Computed values

1. cubic Al2 Pt1 (Fm$\bar{3}$m, No. 225), interstitial I ($\mathrm{I_{i}}$) diffusion, lowest-energy state has I occupying a Pt site with that Pt displaced, partial pressures of HI and H$_2$ both 1 bar, assuming dilute solution and no compound: PBEsol + harmonic transition-state theory on rescaled r2SCAN geometries and vibrations (remark: not checked against measurements; the lowest interstitial has a host atom off its site, which may take a high barrier to reach; in the undisturbed crystal it would dissolve less, bind to vacancies much more strongly and perhaps move faster) log₁₀[Φ/(atoms m⁻¹ s⁻¹)] at 100 °C -40.6, log₁₀[Φ/(atoms m⁻¹ s⁻¹)] at 400 °C -14.5, log₁₀[Φ/(atoms m⁻¹ s⁻¹)] at 800 °C -2.4
2. aqueous oxidation of the Si-H bond of SiH2(CH3)-H (a cluster model of hydrogen-rich SiC or SiCO) by peracetic acid, 3 additional explicit water molecules, 1 M etchant, stepwise oxidation: B3LYP-D4/C-PCM (remark: this method missed its lab check) rise in G at 25 °C evaluated between the same two points as the ωB97M-V barrier 134.2 kJ/mol
3. amorphous Ga-Zn-O with Ga:Zn = 2:1, O atom (bonded to 1 Ga and 3 Zn at 1.84 to 2.18 Å), pristine, quenched model 6: r2SCAN with semicore states (remark: such values missed their lab check; a learned potential made the glass) ¹⁷O quadrupolar coupling constant C_Q -2.44 MHz
4. cubic Al4 As1 Sb3 (P$\bar{4}$3m, No. 215), substitutional Ca on the Al site ($\mathrm{Ca_{Al}}$), alloy with an ordered atomic arrangement: r2SCAN+rVV10 with HSE06 band edges (remark: not converged with the cell's size; spin-orbit coupling matters here, and is left out; this method missed its lab check) charge-state transition level (0/-) referenced to the VBM 0.30 eV, charge-state transition level (0/-) under the CBM 1.13 eV